Simulation summary

| formula | space group | case | method | result |
|---|---|---|---|---|
| rhombohedral ordered ZnS0.5Se0.5 | R-3m | - | r2SCAN meta-GGA | electronic DOS in a window of about ±0.2 eV centered on the Fermi energy 0.122 states/eV per atom |
| trigonal Al2ScN3 | P3m1 | - | r2SCAN meta-GGA | ε(0) 10.1 |
| Cd3Mg4O7 | Imm2 | - | DFT-LDA | reciprocal of the direction-averaged inverse hole effective mass 1.330 mₑ |
| orthorhombic Na2KS3 | Amm2 | uniaxial [100] strain of +0.75% | HSE06@PBE | computed Eg^dir 2.705 eV |